DFT results

| Crystal | Space group | Case | Functional | Remark | Surface energy γ [J m-2] |
|---|---|---|---|---|---|
| LiTi2S4 (3 1 1) surface | C2/m, #12 | - | r2SCAN+rVV10 | - | 0.6 |
| KSiH3 | Pnma | (210) surface | r2SCAN+rVV10 | - | 0.2 |
| HfNb2Mo (0 1 2) surface | Immm, #71 | - | r2SCAN | - | 2.5 |
| Ca4Rh3 | C2/c | (111) surface | r2SCAN | - | 0.8 |
| KAg2SbS4 | I-42m | (001) surface | r2SCAN+rVV10 | may be polar | 0.7 |
| Lu3NiRhIn4 | P-6 | (12-30) surface, no spin | r2SCAN+rVV10 | - | 1.6 |
| rubidium chromate (0 1 0) surface | Pnma, #62 | spin polarization neglected | r2SCAN | - | 0.3 |
| Rb2TaF7 (0 0 1) surface | Pmmn, #59 | - | r2SCAN | - | 0.2 |
| kotulskite (palladium monotelluride) | P6_3/mmc, #194 | (20-21) facet | r2SCAN+rVV10 | - | 0.7 |
| Dy2O3 | Ia-3 | (111) surface | r2SCAN+rVV10 | - | 1.3 |
| FeCo2 (1 0 1) surface | I4/mmm, #139 | - | r2SCAN | - | 2.9 |
| MgCdGe2P4 | I-4 | (100) surface | r2SCAN | - | 0.9 |
| pyrochlore samarium zirconate (3 3 1) surface | - | - | r2SCAN | - | 1.3 |
| Ti2BC | Cmcm | (111) surface | r2SCAN | - | 2.2 |
| Ag2MgGeTe4 (1 1 6) surface | I-42m, #121 | - | r2SCAN | perhaps lowered by a distortion | 0.3 |
| Ba2HfTiO6 | Fm-3m | (210) surface | r2SCAN | - | 1.3 |